{"formula": "NbWRuCo5", "sg": "Pmm2", "xc": "SG4", "remark": "doubtful: the average over energy may be far from the value at the Fermi level itself, and can even change the other way", "near-Fermi-level density of states (DOS, window half-width ≈ 0.2 eV) [states/eV per atom]": 0.891}
{"formula": "CoAg", "sg": "R-3m", "case": "biaxially strained by +0.8% in the (0001) plane", "xc": "HSE06 hybrid DFT", "remark": "doubtful: the cells may be in different spin or electronic states, so their differences needn't come from the stated change", "near-Fermi-level density of states (DOS, window half-width ≈ 0.2 eV) [states/eV per atom]": 0.281, "spin polarization P close to the Fermi level [%]": -21.83, "maximum spin magnetic moment on a single atom [Bohr magnetons]": 1.945}
{"formula": "TiCo", "sg": "Pm-3m", "case": "uniaxial strain ε = -3.6% along [111]", "xc": "BEEF-vdW", "near-Fermi-level density of states (DOS, window half-width ≈ 0.2 eV) [states/eV per atom]": 0.981, "average band velocity magnitude at EF [10⁵ m/s]": 3.284, "spin polarization P close to the Fermi level [%]": 40.54, "magnetocrystalline anisotropy energy (positive for an easy axis) [meV/atom]": 0.000, "magneto-crystalline anisotropy energy (MAE) per volume (positive values favour an easy axis) [MJ/m³]": -0.003, "orbital contribution to the magnetic moment of the most magnetic element [Bohr magnetons]": 0.036}
{"formula": "Pb3CdSe4", "sg": "P4/mmm", "case": "-4.5% uniaxial strain along [110], other dimensions held", "xc": "DFT (PBEsol)", "near-Fermi-level density of states (DOS, window half-width ≈ 0.2 eV) [states/eV per atom]": 0.060, "E_strain [meV/atom]": 27.53, "σ (uniaxial, tension positive) [GPa]": -7.805}
{"formula": "Hf2ZrSe4Te2", "sg": "Cm", "case": "at 4 gigapascals", "xc": "r2SCAN+D3(BJ)", "near-Fermi-level density of states (DOS, window half-width ≈ 0.2 eV) [states/eV per atom]": 0.120}
{"formula": "NbMoS2Se2", "sg": "R3m", "case": "at 3 GPa", "xc": "HSE06 hybrid DFT", "near-Fermi-level density of states (DOS, window half-width ≈ 0.2 eV) [states/eV per atom]": 0.312}
{"formula": "Ti2Rh4Ni2B", "sg": "I4/mmm", "xc": "DFT-LDA", "near-Fermi-level density of states (DOS, window half-width ≈ 0.2 eV) [states/eV per atom]": 0.653}
{"formula": "tetragonal dimolybdenum boride", "sg": "I4/mcm", "xc": "r2SCAN meta-GGA", "near-Fermi-level density of states (DOS, window half-width ≈ 0.2 eV) [states/eV per atom]": 0.644}
{"formula": "MnCo2", "sg": "Fd-3m", "case": "same cell size and shape as TiCo2", "xc": "TM", "near-Fermi-level density of states (DOS, window half-width ≈ 0.2 eV) [states/eV per atom]": 0.974, "spin polarization P close to the Fermi level [%]": -68.02, "maximum spin magnetic moment on a single atom [Bohr magnetons]": 3.497}
{"formula": "ordered Ta0.625Nb0.375", "sg": "Im-3m", "xc": "DFT (PBEsol)", "remark": "doubtful", "near-Fermi-level density of states (DOS, window half-width ≈ 0.2 eV) [states/eV per atom]": 1.424}
{"formula": "Ru3Co2", "sg": "I4/mmm", "case": "uniaxial strain ε = +1.2% along [001]", "xc": "DFT (PBEsol)", "near-Fermi-level density of states (DOS, window half-width ≈ 0.2 eV) [states/eV per atom]": 1.306, "spin polarization P close to the Fermi level [%]": -7.31, "maximum spin magnetic moment on a single atom [Bohr magnetons]": 1.194, "magnetocrystalline anisotropy energy (positive for an easy axis) [meV/atom]": -0.023, "magneto-crystalline anisotropy energy (MAE) per volume (positive values favour an easy axis) [MJ/m³]": -0.306, "orbital contribution to the magnetic moment of the most magnetic element [Bohr magnetons]": 0.050}
{"formula": "TiPtAu7", "sg": "Imm2", "xc": "DFT-LDA", "near-Fermi-level density of states (DOS, window half-width ≈ 0.2 eV) [states/eV per atom]": 0.670}